HSEsol gives Mg5Pd (space group P4/mmm) a density of states within about 0.4 eV of the Fermi energy of 0.304 states/eV per atom.